DFT results

polar o-phase (Pca21) HfO2 (010) film with 6 layers of metal ions and vacuum on both sides, polar axis c, 2×1 cell, bare, doped with 2 Al for Hf and 1 O vacancy per 53 Å² cell, dopants in the second cation layer at the face with the higher vacuum level before doping / r2SCAN on r2SCAN+rVV10 geometries (remark: the same calculation in r2SCAN+rVV10 missed its lab check; the doped film is only metastable with the dopants in the middle) / segregation energy from the film's middle (negative if favorable) -0.155 eV per Al
unsupported (101) nanosheet comprising 6 cationic layers of t-ZrO2 (P42/nmc), indexed on a 3.6 × 3.6 × 5.2 Å cell, 1×2 cell, bare, doped with 2 Al for Zr and 1 O vacancy per 91 Å² cell, dopants in the second cation layer / r2SCAN+rVV10 (remark: this method missed its lab check; includes a move of the O vacancy to the surface) / segregation energy from the film's middle (negative if favorable) -0.517 eV per Al